First-principles data

When InPd4Bi3 (Imm2) is calculated with PBEsol+DMFT, the largest lasting moment of a d shell in the paramagnet is 0.024 μB, the largest instantaneous moment of a d shell is 0.688 μB and the mass enhancement of the quasiparticles is 1.013.

When BiBr3 (R-3) is calculated with LDA, the elastic constant C44 is 10.26 GPa and the Poisson's ratio (Hill average) is 0.303.

When a sheet of In4Ga2Te3Se3 (Cm) (2-layer) is calculated with r2SCAN+D3(BJ), the cleavage energy is 0.3 J/m2.

When a (010)-oriented Mo2N3 surface (Cm) (8.5 Å slab) is calculated with PBEsol, the surface energy is 2.6 J/m2.

When Zr2TaSi2 (P4/mbm) is calculated with HSE06, the shear modulus (Hill average) is 121.8 GPa, the Young's modulus (Hill average) is 295.2 GPa, the elastic constant C11 is 352.9 GPa, the elastic constant C12 is 84.00 GPa, the elastic constant C13 is 105.8 GPa and the elastic constant C33 is 251.0 GPa.

When a neutral Rb self-interstitial in Rb3RhF6 (P-1) (30 atoms per supercell) is calculated with r2SCAN, the net spin moment of the cell is 1 μB and the largest spin moment on one atom is 0.751 μB.

When RbLiSnBr3Cl3 (P1) is calculated with AM05, the energy of formation is -1.3 eV/atom.

We ran PBEsol on a (100)-oriented Nb8Mo surface (I4/mmm) (9.8 Å slab) and found that its work function is 3.7 eV.

When Ga substituting for Ni (next to 4 B, 6 Co, 1 Fe and 4 Ni) in FeCo4Ni3B4 (Amm2) (1 in 9) is calculated with PBEsol (remark: doubtful), the lattice constant a is 7.030 Å, the lattice constant b is 4.173 Å, the lattice constant c is 6.981 Å, the mean distance from the doped site to its 15 nearest neighbours is 2.479 Å and the change in volume per atom is 0.875 %.

We ran HSE12s on CdHg5Te6 (P3m1) and found that its calculated gap between filled and empty levels is 0.169 eV.

When Se on the Cl site (18-fold site) in Ba7F12Cl2 (P-6) (1 out of 4) is calculated with r2SCAN (remark: doubtful), the largest spin moment on one atom is 0.821 μB.

We ran PBEsol on C on the B site in tetragonal Fe2B (I4/mcm) (1 out of 8) and found that its density of states within about 0.4 eV of the Fermi level is 0.881 states/eV per atom, its spin polarisation near the Fermi level is -6.77 %, its net spin moment of the cell is 26.06 μB and its largest spin moment on one atom is 1.712 μB.

When MnFeSi2 (P4/mmm) is calculated with LDA, the density of states within about 0.4 eV of the Fermi level is 0.722 states/eV per atom.

We ran PET-OMAD-S (machine-learned potential) on LaZr7Si4 (Imma) (distant dopant pair) and found that its interaction energy of the pair (negative for attraction) is -0.062 eV.

When a (100)-oriented SrPtAs surface (I41md) (12.8 Å slab) is calculated with LDA (remark: doubtful), the density of states within about 0.2 eV of the Fermi level is 0.421 states/eV per atom.

We ran HISS on a (100)-oriented ZrTe2 surface (C2/m) (9.5 Å slab) and found that its work function is 4.7 eV.